Simulation summary

We ran hybrid DFT (HSE06) on In3AlSb4 [P3m1] and found that its computed largest gap near E_F is 0.666 eV and its computed E_gap (HOMO-LUMO) is 0.666 eV.
We ran rev-vdW-DF2 on a neutral Se vacancy defect (VSe) in rhombohedral Bi4SeS2 [R-3m, #166] (28-atom supercell, referenced to the pure elements) and found that its ΔE_f is 2.2 eV.
We ran DFT (r2SCAN) on neutral antisite Nb on the vanadium sublattice (Nb(V)) (next to 1 V) in trigonal Nb-V-Sn compound Nb3V4Sn2 [P-3m1, #164] (36-atom supercell, referenced to the pure elements) (remark: doubtful: the cells may be in different spin or electronic states, so their differences needn't come from the stated change) and found that its ΔE_f is -1.8 eV.
When a N substitutional on O (NO) in rhombohedral KAlC2O6 [R-3, #148] (dopant: N, 16.7%) is calculated with DFT (LDA), the total magnetization of the cell is 1 μ_B and the largest atomic spin magnetic moment is 0.866 μ_B.